r2SCAN+rVV10 run on clean cubic TaN(100) in a distorted geometry, C atom (bonded to H, C and 2 Co) of intact adsorbed dicobalt hexacarbonyl tert-butylacetylene, surface coverage 0.65 nm⁻² (remark: the thin slab distorts; the surface is metastable, as it has a lower form; a lower magnetic state wasn't used; partly dissociated, with a bond stretched by over 18%) finished: bond length C-H = 1.08 Å, bond length C-C = 1.32 Å, shortest bond length C-Co = 2.00 Å, longest bond length C-Co = 2.01 Å, height above the adsorbate-free surface's top heavy atom = 3.6 Å
r2SCAN+rVV10 run on fluorine-terminated (101) surface of α-cristobalite SiO₂ with 4.9 F atoms/nm², C atom (in C9H17N2Zr; bonded to H, 2 C and Zr; one of 5 alike) of reacted ZrCp(NMe2)3 (split into C9H17FN2Zr (with F from the slab, with no bond to the surface) and C2H6N (on Si)), surface coverage 0.61 nm⁻² (remark: other products may be lower) finished: bond length C-H = 1.08 Å, bond length C-C = 1.42 Å, bond length C-Zr = 2.51 Å, height above the adsorbate-free surface's top heavy atom = 3.0 Å
r2SCAN+rVV10 run on TiN(111) with a complete NH monolayer at the would-be N positions, C atom (in C5H5Mg; bonded to H, 2 C and Mg; one of 5 alike) of the adsorbed product of the step N-H* + MgCp2 → N-Mg(C5H5)* + CpH, surface coverage 1.08 nm⁻² (remark: an idealized termination; the product may have lower forms) finished: bond length C-H = 1.08 Å, bond length C-C = 1.42 Å, bond length C-Mg = 2.41 Å, height above the adsorbate-free surface's top heavy atom = 3.3 Å
r2SCAN+rVV10 run on clean m-HfO₂(001), C atom (bonded to H and 3 F) of intact adsorbed CHF3, surface coverage 0.95 nm⁻² (remark: the surface is metastable, as it has a lower form; a bond of the surface opens) finished: bond length C-H = 1.09 Å, shortest bond length C-F = 1.31 Å, longest bond length C-F = 1.40 Å, height above the adsorbate-free surface's top heavy atom = 1.6 Å